Computed values

| Compound | System | Functional | Remark | Bader charge of the reacting W atom at the transition state [e] | Bader charge of the reacting C atom at the transition state [e] | Bader charge of the reacting H atom at the transition state [e] |
|---|---|---|---|---|---|---|
| clean (110) surface of tungsten | reaction Hf(NMe2)4 → C8H23HfN4* + H* (by C-H scission; Hf(NMe2)4 = tetrakis(dimethylamido)hafnium) at a full inhibitor layer of (3-aminopropyl)triethoxysilane (bound by APTES → SiC7H18NO2* + C2H5O*; 1.3 per nm²), lateral cell area: 1.48 nm² | r²SCAN+rVV10 | the reference layer relaxed to a lower form | 0.15 | 0.33 | -0.31 |